We ran PET-MAD-S 1.6 (machine-learned potential) on WMo2Si6(001) surface (C222) (t_film = 6.6 Å) and found that its γ_surf is 1.91 J/m^2.
When ordered Mg0.5Zn0.5Te (P-4m2) is calculated with PBE+D3, the hole conductivity effective mass (directional harmonic mean) is 0.297 m_e and the ΔE_mix vs. F-43m ZnTe and F-43m MgTe is 14.55 meV per atom.
When ordered In0.5Ga0.5N(11-20) surface (P3m1) (t_film = 10.1 Å) is calculated with GGA-PBE, the electron affinity χ is 4.59 eV.
When a (10-10)-oriented surface of greenockite (cadmium sulfide) (t_film = 10.7 Å) is calculated with r2SCAN meta-GGA, the γ_surf is 0.42 J/m^2.
When the (010) surface of GaAl2AsSb2 (Imm2) (6.4 Å film) is calculated with GGA-PBE (remark: doubtful: it includes the strain energy of another functional's geometry), the γ_surf is 0.60 J/m^2.
We ran GGA-PBEsol on Ba2TiNbS6(10-10) surface (P-3m1) (t_film = 17.5 Å) and found that its γ_surf is 0.29 J/m^2.
When a (110) film of PdAu (thickness ≈ 10 Å, indexed as {100} in the underlying cubic cell, Ag substituted for the outermost Au) is calculated with GGA-PBE (remark: doubtful), the average DOS within approximately ±0.2 eV of the Fermi level is 0.761 states/eV per atom.
We ran DFT-LDA on the S_Se defect (site 4 of 4) in ordered In0.75Ga0.25Se (P3m1) (site fraction 1/16) and found that its calculated energy gap between occupied and unoccupied states is 0.188 eV.
When In substituting for Zn (site 4 of 5) in Zn5S4Se (R3m) (1 in 20) is calculated with optB88-vdW (remark: doubtful: the moment doesn't fit the electron count, so bands are partly filled on this k-mesh), the M_tot per cell is 0.744 Bohr magnetons and the maximum atom-resolved spin moment is 0.215 Bohr magnetons.
When Zn substituting for Al (site 1 of 2) in D022 TaAl3 (I4/mmm) (6.67% Zn) is calculated with GGA-PBE, the average DOS within approximately ±0.4 eV of the Fermi level is 0.213 states/eV per atom.
When Zn2Sn2Se3Te3 (Cm) is calculated with PBEsol+D3(BJ), the average DOS within approximately ±0.2 eV of the Fermi level is 0.358 states/eV per atom.
We ran r2SCAN meta-GGA on a neutral Si-on-Ge antisite (site 2 of 5) in SiGe5N8 (Pm) (28-atom cell) and found that its average outward breathing displacement of the defect's nearest neighbours is -0.083 Å and its maximum host-atom displacement Δr_max is 0.092 Å.
We ran HSE06 hybrid DFT on the (11-20) surface of MgHg2STe2 (P3m1) (6.7 Å film) and found that its calculated bandgap energy is 1.84 eV.
We ran GGA-PBEsol on the (001) surface of Sc2GaN3 (I4/mmm) (6.6 Å film) and found that its VBM depth below vacuum is 3.47 eV.
We ran optB88-vdW on a sheet of As (Cmce) (5 layers) and found that its VBM depth below vacuum is 4.64 eV.
When Ti4CN (C2/m) is calculated with GGA-PBE, the ΔHf is -1.00 eV per atom.
When the neutral Vac_Te defect in ordered Cd0.75Zn0.25Te (P-43m) (32-atom cell, chemical potentials of the pure elements) is calculated with GGA-PBEsol, the formation enthalpy is 2.40 eV.
When ZrTiV2Si8 (C222) is calculated with SCAN (remark: doubtful: it includes the strain energy of another functional's geometry), the ΔE_mix vs. F222 TiVSi4 and F222 ZrVSi4 is 4.157 meV per atom.
When the Ge_Sn defect in SnSb2Se2Te2 (R-3m) (site fraction 1/4) is calculated with GGA-PBEsol, the average DOS within approximately ±0.4 eV of the Fermi level is 0.385 states/eV per atom.
When a neutral Si vacancy (site 1 of 11) in GeSi11 (Cm) (36-atom cell, Ge-rich) is calculated with PET-OMat-S (machine-learned potential), the formation enthalpy is 3.66 eV.
We ran DFT-LDA on hexagonal close-packed rhenium(10-11) surface (t_film = 10.5 Å) and found that its average DOS within approximately ±0.2 eV of the Fermi level is 0.968 states/eV per atom.
We ran GGA-PBEsol on Ti3CuAl2 (P2/m) (remark: doubtful: it includes the strain energy of another functional's geometry) and found that its ΔHf is -0.29 eV per atom.
When the Sb_Zn defect (next to 1 Se and 3 Te) in ordered ZnSe0.5Te0.5 (R3m) (site fraction 1/14) is calculated with r2SCAN meta-GGA, the ΔE_sub is 3.42 eV.
When the (10-11) surface of PtNi2 (P-3m1) (8.5 Å film) is calculated with GGA-PBEsol, the average DOS within approximately ±0.2 eV of the Fermi level is 1.618 states/eV per atom, the spin polarisation near the Fermi level is -65.94 % and the maximum atom-resolved spin moment is 0.804 Bohr magnetons.